formula, space group, case, theory, remark, result
nitrogen substituting for oxygen near the interface of amorphous Al2O3 on amorphous InGaZnO4, -, "0.6 Å into the amorphous InGaZnO4 from interface 2, at a site bonded to 1 Al + 1 Ga + 1 In", HISS, one site in one model; shallow levels aren't counted; includes a wider rearrangement of the stack; a more oxidized form may be more stable; its depth differs with its charge, stable charge with the Fermi level at the VBM of amorphous InGaZnO4 5 e; stable charge with the Fermi level at the CBM of amorphous InGaZnO4 -1 e
bilayer of SnSSe (Se-Sn-S from the bottom) on GaSe sliding from AbbA BcA to AbbA CaB stacking, -, "sites lettered from the bottom, anions in capitals, strained to a common lattice", optB86b-vdW, not checked against measurements; sensitive to the choice of valence shells, interlayer binding energy (in AbbA BcA stacking) 19.44 meV/Å²; sliding barrier (out of AbbA BcA stacking) 16.68 meV per unit cell; sliding barrier per area (out of AbbA BcA stacking) 1.361 meV/Å²; sliding barrier (out of AbbA CaB stacking) 13.24 meV per unit cell; peak interlayer shear stress (out of AbbA BcA stacking) 294 MPa
the reaction H2* → 2 H* on Si-terminated IrSi(011) (axes b < a < c) precovered with 15.3 Si per nm², -, 1.57 nm² cell, rev-vdW-DF2, this method missed its lab check on clean surfaces' barriers; the surface itself rearranges; the layer is metastable, reverse activation barrier from the separately adsorbed products 2.14 eV
"H-saturated Si(100)-2×1 (two H per dimer, one on each Si)", -, "band of the skeletal bend at Mo bonded to three N and Si (mixed with the skeletal bend at C bonded to three C and N; the higher in wavenumber of 2 such; 2 modes per cell) at the reacting site after the step Si-H* + Mo(NtBu)2(NMe2)2 → Si-Mo(NtBu)2(NMe2)* + HNMe2, 1.2 nm² cell", r²SCAN+rVV10, the product may have lower forms, harmonic wavenumber of the band's lowest mode 516 cm-1; harmonic wavenumber of the band's highest mode 531 cm-1
"Si3Ge:Zn (P-4m2, [Zn] = 7.5×10²⁰ cm⁻³, 6.25% of Ge sites)", -, "ordered alloy, periodic array of neutral dopants, at the undoped r2SCAN lattice, no spin-orbit coupling", LAK on r²SCAN geometries, not checked against measurements, calculated band gap of the undoped host 0.929 eV
CHOH(ads) → COH(ads) + H(ads) on Al/Cu-terminated θ-CuAl2(101), -, -, optB88-vdW//rev-vdW-DF2, the same calculation in rev-vdW-DF2 missed its lab check, activation barrier from the adsorbed reactant 1.25 eV
densified non-crystalline SiO2, -, "reaction Si-O + HCl → Si-Cl + H-O of one molecule with one Si-O bond, at one 1.62 Å bond picked as typical, with the attacked Si bonded to 4 O, and the leaving O to 2 Si at an angle of 137° to the bond", PBE0-D3(BJ) on r²SCAN+rVV10 geometries, the same calculation in r2SCAN+rVV10 missed its lab check on reaction energies; the glass is a bond-switching model, "reaction energy (from the free gas and the empty glass, negative if favourable) 1.94 eV"
MgO, Fm-3m, "primary Mg recoil, bonded to 6 O, 184-atom cell at 0 K, kicked along [-1 0.09 0.76], 37° from pointing at a bonded neighbour, on a line that passes 0.5 Å from the Mg atom 2.9 Å ahead, one trajectory after a recoil of 74 eV", HSE06 on r²SCAN geometries, not checked against measurements, potential energy over the perfect crystal's (at the trajectory's highest frame) 44.09 eV
reaction TaH3Cp2* → TaH3(Cp)* + (Cp)* on N-terminated ε-TaN(10-11), -, -, harmonic transition-state theory on rev-vdW-DF2, this method missed its lab check on barriers; it probably has a faster way to split, "log10 of the backward rate constant in s⁻¹ (300 °C, per site at unit coverages) -8.5; log10 of the reaction probability per collision from the gas (300 °C) 0.0"
O vacancy holding one H in amorphous In-Ge oxide (In:Ge = 5:1), -, "mean over sites, Fermi level at the conduction band minimum, against ½O2 and ½H2", DD-PBE0, a learned potential made the glass; not checked against measurements, formation energy (charge +1) 3.08 eV
the second transition state in the aqueous oxidation of the Ge-Si bond of Ge(SiH3)(OH)2-SiH3 (a cluster model of SiGe) by HO2⁻, -, "2 further explicit waters, etchant at 1 mol/L, multistep oxidation; at this point: Ge-Si breaks", ωB97M-V/SMD//B3LYP-D4, -, Ge-Si Wiberg bond order (bond to the leaving group) 0.32; intrinsic atomic orbital charge on the central Ge 0.54 e; intrinsic atomic orbital charge on the leaving Si 0.87 e
hexagonal La2O3, P-3m1, "F on O's site next to Hf on La's site, charge -1, spin 1/2, on the O site with 6 La at a mean 2.73 Å, about C1 symmetry, nucleus: Hf with 5 O at 2.04 to 2.13 Å, part of the defect, 4.2 Å from the atom with the most spin", HSE06, the cell is far too small for this state; the isotropic part lacks core polarization, isotropic ¹⁷⁷Hf hyperfine coupling a 0.69 MHz; axial ¹⁷⁷Hf hyperfine coupling b (A∥ = a + 2b) 1.06 MHz